DFT results

crystal & case & functional & remark & segregation energy from its most stable site in bulk Mo (negative if bound) (most stable site) [eV] \\
\hline
Si at the Σ5 (310)[001] symmetric tilt grain boundary in bcc Mo & GB solute coverage = 1.27 atoms nm⁻² & r²SCAN & this method missed its lab check & -0.58 \\